formula & space group & system & method & result \\
\hline
B2 RuGa & Pm-3m & (211) facet & DFT (r2SCAN) & surface energy γ 2.16 J/m2 \\
InAlBi2 & I-42d & neutral Bi vacancy, Bi-rich & r2SCAN+rVV10 & formation energy 2.46 eV \\
SnGe₄O₉ & C2 & - & DD-RSH-CAM with spin-orbit coupling & theoretical bandgap energy 5.82 eV \\
Y₂₄Al₇RuO₄₈ & Cm & - & hybrid DFT (HSE06) & theoretical bandgap energy 2.52 eV \\